Calculated properties

the reaction AlH3(N(CH3)3)* → AlH2(N(CH3)3)* + H* on Al-terminated RuAl(100) precovered with 3.1 (Cp) per nm², 1.61 nm² cell / RPBE//rev-vdW-DF2 (remark: the clean surface's cell may differ in width) / transition-state energy relative to that on the clean surface, both referenced to the gas phase 1.79 eV
4H-SiC, (C$_\text{Si}$ + P$_\text{Si}$) complex, 4H polytype, charge 0, spin 1/2, on the quasi-cubic site of Si and the quasi-cubic site of Si, about C1 symmetry, nucleus: Si with 4 C at 1.88 to 1.90 Å, 2.67 Å from the atom with the most spin / PBEsol on HSE06 geometries (remark: this charge is never the stable one) / Voronoi atomic spin population ρ 0.034 electrons
amorphous multicomponent oxide with In, Ga and Zn cations in a mole ratio of 3:1:1, O atom (bonded to 3 In; to 4 In without the defect; 3.51 Å from the defect) at an O vacancy with one H 2.7 Å away (charge -1; as H on metal; the missing O was bonded to 2 In and 1 Ga; the metals nearest to the vacant site are In at 1.5 Å, Ga at 1.7 Å, In at 2.9 Å, Zn at 3.2 Å and In at 3.3 Å) / DFT-r2SCAN (remark: such values missed their lab check; a learned potential made the glass; metals trap two of the electrons, and in HSE06 such forms are almost never as stable as charge +1; includes a lasting rearrangement of the glass) / C_Q(¹⁷O) 3.81 MHz / EFG asymmetry parameter η 0.42
m-ZrO$_{2}$, (Cl$_\text{O}$ + Hf$_\text{Zr}$) complex, charge state +1, at the O site coordinated by 3 Zr at 2.05–2.16 Å / DFT-r2SCAN / Bader charge of one O atom 2.2 Å from the defect center (lower value of the 2 types at that distance) -1.36 e / Bader charge of one O atom 2.2 Å from the defect center (higher value of the 2 types at that distance) -1.30 e / average net Bader charge of 2 oxygen atoms at a distance of 2.3 Å from the defect centre -1.33 e / atoms-in-molecules (AIM) charge of one oxygen atom 2.9 Å from the defect's center -1.35 e / atoms-in-molecules (AIM) charge of one zirconium atom 3.0 Å from the defect's center 2.63 e / atoms-in-molecules (AIM) charge of one zirconium atom 3.1 Å from the defect's center 2.66 e
AlTi$_{2}$C [P6$_{3}$/mmc], Cr$_\text{Ti}$ defect / RPBE on r2SCAN geometries / local magnetic moment on Cr 0.47 μ_B
H-covered Ge(110) surface, apart from the reacting sites, reaction F* + H* → HF(g) (recombinative desorption) at two top atoms that face each other across a trough (Ge-F and Sn-H), 1.36 nm² surface cell / rev-vdW-DF2//r2SCAN+rVV10 (remark: r2SCAN+rVV10 missed its lab check on barriers) / forward activation energy 0.93 eV / barrier for the back reaction of the adsorbed products 0.05 eV / effective energy barrier including the desorption step (largest climb from any state to any later state) 1.31 eV
α-cristobalite SiO2(101) with 4.9 single silanols per nm², reaction O-AlMe2* + H2 → O-AlHMe* + CH4 (co-reactant's ligand exchange; following O-H* + AlMe3 → O-AlMe2* + CH4; the grafted Al is bonded to one O and one OH of the surface), 1.63 nm² cell / HSE06-D3(BJ)//r2SCAN+rVV10 with a CCSD(T) cluster correction (remark: r2SCAN+rVV10 missed its lab check on barriers) / activation energy E$_{a}$ measured from the adsorbed state 1.95 eV / saddle-point energy relative to the reactant asymptote 1.90 eV / transition-state energy relative to the adsorbed products 1.59 eV
gaseous SnBr3I, name: tribromoiodotin / binary-encounter-Bethe (BEB) theory on G0W0 levels//ωB97X-D3(BJ) (remark: not checked against measurements) / k$_{iz}$ (Maxwellian, T$_{e}$ = 2 eV) 7.1e-16 m³/s / k$_{iz}$ (Maxwellian, T$_{e}$ = 3 eV) 6e-15 m³/s / k$_{iz}$ (Maxwellian, T$_{e}$ = 5 eV) 3.8e-14 m³/s / k$_{iz}$ (Maxwellian, T$_{e}$ = 10 eV) 1.8e-13 m³/s
the aqueous oxidation of the Si-Si bond of SiF3-SiH2SiH3 (a cluster model of silicon) by peracetic acid, 3 further explicit waters, etchant at 1 mol/L, multistep oxidation / ωB97M-V/C-PCM//B3LYP-D4 (remark: this method missed its lab check) / Gibbs energy of activation at 25 °C taken as the largest increase from the reactants or any preceding minimum 62.7 kJ mol⁻¹ / log10(k$_{Eyring}$/s⁻¹) per bond at 25 °C with 1 mol/L etchant 1.8
MoP [P-6m2], O trapped at a vacancy of Mo, O next to 2 Mo and 4 P, including the vacancy's formation, O taken from O2 gas, removed Mo referred to the pure element / RPBE on rescaled r2SCAN geometries (remark: not checked against measurements) / heat of solution without zero-point correction 1.85 eV / solution energy including r2SCAN zero-point energy 1.88 eV
H$_{2}$O on Ir(111) + 2.5 Me-amd/nm² precoverage, 1.61 nm² cell, Me-amd: N,N'-dimethylacetamidinate / rev-vdW-DF2 (remark: this method missed its lab check on clean surfaces) / adsorption energy E$_{ads}$ (negative = bound) -0.57 eV
AlSb [F$\bar{4}$3m], Si on Al's site at the Al core of the 30° Shockley partial, Burgers vector 1/6⟨112⟩, line along ⟨110⟩, glide plane (111), core structure: glide set, with its core atoms paired along the line, one defect per 17.5 Å of line / HSE06 on r2SCAN geometries (remark: the same calculation in r2SCAN missed its lab check in Si; includes the potential of a charged line, which depends on the cell) / binding energy to the dislocation (positive = attractive) at a Fermi level 0.28 eV above the VBM 0.84 eV / binding energy to the dislocation (positive = attractive) at a Fermi level 1.35 eV above the VBM 0.84 eV